Simulation summary

r²SCAN+rVV10 gives Na1 Sm1 Te2 [R-3m, rhombohedral] a volume of 32.3 Å³/atom.

r²SCAN+rVV10 predicts that F4 H2 Mg1 [R-3, rhombohedral] has a density ρ of 2.56 g/cc, a formation energy with respect to competing phases of 21 meV per atom and an E_coh of 4.03 eV atom⁻¹.

hybrid DFT (HSE06) gives Hg1 O8 Pt1 V2 [C2/m, monoclinic] a theoretical band gap Eg of 3.35 eV.

VASP (PBE, initial state) predicts that the H3CO–Si(O)(O)–Si–CCH surface dimer under −1% strain has a Si 2p binding energy shift of the left atom of 1.46 eV and a shift in 2p binding energy of the Si atom on the right of 0.13 eV.

DFT (r2SCAN) predicts that F7 Pa1 Pb1 [P2_1/m, monoclinic] has a volume of 15.0 Å³/atom.

VASP (RPBE) gives Ir(111)-supported Pt3Pd with an applied strain of +0.8% at 50 °C a centre of gravity of the d band of -2.31 eV, a minimum energy change for swapping with a second-layer atom of 0.46 eV, an adsorbate–substrate stretch frequency of on-top CO of 481 1/cm, a desorption T of 338 K and a Θ_CO of 0.38 ML.

r²SCAN+rVV10 predicts that a (100)-oriented surface of Be1 Ra1 Se2 [P2_1/c, monoclinic] has a surface formation energy of 0.48 J/m².

VASP (PBEsol with hybrid band edges) gives GaAs:Be (10% GaP, [Be] = 10^16.91 cm⁻³, growth temperature 800 °C, anion share 0.1) a log₁₀(p/cm⁻³) of 16.89, a base-10 logarithm of the compensating charge per cubic centimeter of 12.43, a common logarithm of the solubility per cubic centimeter of 19.37 and a supersaturation expressed as a chemical potential difference of -1.01 eV.

DFT (r2SCAN) gives CeNi2B2C [I4/mmm] a density ρ of 7.25 g/cc, a formation energy with respect to competing phases of -35 meV per atom, an E_coh of 6.06 eV atom⁻¹ and a DOS at EF of 0.65 per eV per atom.

DFT (PBEsol) predicts that Au on GaP(110) has a base-10 logarithm of the density of mid-gap states of 14.32 per eV and cm², a work of separation W_sep of 1.89 J/m² and an index of interface behavior S of 0.083.

DFT (PBE) predicts that the (101) surface of Na2Au [I4/mcm] has a surface formation energy of 0.35 J/m².

r²SCAN+U gives Mn2 O6 Pb1 [P-31m, trigonal] a maximum on-site magnetic moment of 2.55 μ_B, a net magnetization of 0.00 T and a lowest energy among non-FM spin configurations, referenced to FM of -1 meV per magnetic atom.

DFT (r2SCAN) predicts that Hf2 O3 Ti1 [P-62m, hexagonal] has a volume of 11.8 Å³/atom.

DFT (r2SCAN) gives Ga22 Ir7 Li11 Pt4 [R-3m, rhombohedral] a theoretical band gap Eg of 0.00 eV.

DFT (PBE) predicts that Cs1 Cu2 Ni2 Se2 [Cmmm, orthorhombic] has a density ρ of 6.31 g/cc, a formation energy with respect to competing phases of 75 meV per atom, an E_coh of 3.57 eV atom⁻¹ and a DOS at EF of 0.53 per eV per atom.

r²SCAN+rVV10 gives Ga1 Se14 Sm6 Tl7 [R-3, rhombohedral] a volume of 29.0 Å³/atom.

VASP (HSE06) gives the +1 charge state of ClV with one carbon atom in a back position in 3C-SiC strained by (−2, −1.6, 0)% a D of 2755 MHz, a transverse zero-field splitting E of 577 MHz, a ¹³C isotropic hyperfine constant a at the C1 site of 61.2 MHz and a ¹³C hyperfine dipole–dipole term b at the C1 position of 30.6 MHz.

Our DFT code (r²SCAN) gives GaAs:Zn (40% AlAs, [Zn] = 10^18 cm⁻³, growth temperature 650 °C, anion share 0.3) (remark: an upper limit) a base-10 logarithm of the compensating charge per cubic centimeter of 12.

DFT (r2SCAN) predicts that Ni2 Rh1 Zn2 [C2/m, monoclinic] has a volume of 12.2 Å³/atom.

r²SCAN+rVV10 gives K2CuVSe4 [Fddd] an E_form of -1.04 eV atom⁻¹.

r²SCAN+rVV10 predicts that a (0001)-oriented surface of Sc1 Se2 Tl1 [R-3m, rhombohedral] has an ionization energy of 3.97 eV.

HSE06, with the vacuum from r²SCAN+rVV10 predicts that the (111) surface of Tl2SnCl6 [Fm-3m] (against: GaAs) has an ionization potential from the HSE06 hybrid functional of 7.91 eV and an electron affinity (EA) from the HSE06 hybrid functional of 4.45 eV.

DFT (r2SCAN) predicts that a (101)-oriented surface of Nd4 O4 Se3 [Amm2, orthorhombic] (another cut) (remark: may be polar) has a surface formation energy of 0.82 J/m².

r²SCAN+rVV10 predicts that the (0001) surface of Ti4CH3 [R-3m] (another cut) has a surface formation energy of 1.84 J/m².

DFT (r2SCAN) predicts that a (105)-oriented surface of Ge2 Pt1 Y1 [Immm, orthorhombic] (remark: on (105), nearest to Pt and Y) has an adsorption energy ΔE_ads of CH4 dissociated into neighboring fragments, calculated with r2SCAN of 1.31 eV.

DFT (PBEsol) gives the Pt/GaAs(110) interface with an interlayer of 3 atomic layers of Si a work of separation W_sep of 2.59 J/m².

Our DFT code (r²SCAN, Freysoldt) predicts that Al–VO pair (threefold O site) in HfO2 at Δμ(O) = −2.1 eV has a thermal ionization energy of the first trapped electron of 1.10 eV, a relaxation energy for the first trapped electron of 1.06 eV, an optical depth of the first trapped electron of 2.16 eV and an E_bind of 1.21 eV.

r²SCAN+rVV10 predicts that Mo2 O11 V2 [P-1, triclinic] has an E_form of -2.26 eV atom⁻¹.

hybrid DFT (HSE06) predicts that LiSbO3 (lithium metaantimonate) [Fddd, orthorhombic] has a theoretical Eg^dir of 4.64 eV.

DFT (r2SCAN) gives Al1 Nb5 Sn3 [Imm2, orthorhombic] a volume of 19.5 Å³/atom.

VASP (PBEsol) predicts that MoS2 with 10^19.4 niobium dopant atoms per cubic centimetre, synthesized at 1100 °C with the anion share set to 0.7 has a log₁₀(p/cm⁻³) of 18.90, an acceptor ionisation energy of 0.0980 eV, a common logarithm of the solubility per cubic centimeter of 20.90 and a supersaturation expressed as a chemical potential difference of -0.927 eV.

DFT (r2SCAN) gives Au1 Pb1 Sr1 [F-43m, cubic] an E_form of -0.61 eV atom⁻¹.